ordered Mg0.4Cd0.1Hg0.5Te in No. 5 was studied in vdW-DF-cx (remark: doubtful: it includes the strain energy of another functional's geometry), where its mixing energy relative to Mg2Cd3Te5 and Mg2Hg3Te5 in the I-4m2 structure equals -0.999 meV atom⁻¹.